Computed values

compound  symmetry  theory  net magnetic moment μ [μB/atom]  measured
NH4Lu2Be2F11  R3  DFT (r2SCAN)  0.0  -
SnNb10Ta2C4P7  P-6m2, no. 187  DFT (r2SCAN)  0.0  -
spinel In2ZnO4  -  DFT (r2SCAN)  0.0  -
GdN  Fm-3m, no. 225  r²SCAN+rVV10  3.5  saturation moment per atom = 3.5 μB
Ta6C2N  P312, no. 149  DFT (r2SCAN)  0.0  -
Zr3BeB5  Amm2  DFT (r2SCAN)  0.0  -
Mg7Cu2S8  P-3m1, no. 164  DFT (r2SCAN)  0.0  -
TaTiC  Pnma, no. 62  DFT (r2SCAN)  0.0  -